Computed values

tetragonal scheelite BVO, substitutional chromium impurity at the vanadium site, 1/4 substitution by HSE06 hybrid DFT (remark: doubtful: the cell isn't fully relaxed) => theoretical max. energy gap near EF 2.299 eV, theoretical E_LUMO − E_HOMO 2.299 eV, net magnetic moment of the simulation cell (spin only) 1 μ_B, maximum site-projected spin moment 0.832 μ_B
zinc-blende magnesium selenide (F-43m) by Hartree-Fock => theoretical max. energy gap near EF 9.817 eV, theoretical E_LUMO − E_HOMO 9.817 eV; vs experiment: band gap 4.05 eV (zinc blende, 300 K)